formula	space group	method	remark	energy of mixing from Ag3SbTe4 and Cu3SbTe4 in the C2/m structure [meV/atom]
CuAg₂SbTe₄	Cmmm, orthorhombic	MS0	doubtful: the cell and its end members may not have kept one structure	0.484